Within DFT-HSE06, Zn substituting for Ga (site 6 of 7) in Ga7As5Sb2 (R3m) (14.3% Zn) is found to have a calculated electronic gap between occupied and empty levels of 0.000 eV.